DFT results

Within DFT (r2SCAN), interstitial Zn at the 30° Shockley partial in Si (space group Fd-3m) (Burgers vector 1/6⟨112⟩, line along ⟨110⟩, glide plane (111), core structure: glide set, with its core atoms paired along the line, one defect per 15.4 Å of line) is found to have a nearest-neighbor distance of Zn in bulk, q = +1 of 2.46 Å, a net charge on the zinc atom from Löwdin population analysis, for the bulk defect with total charge +1 of 1.24 e and a m_Hirshfeld(Zn) in the bulk, q = +1 of 0.15 Bohr magnetons.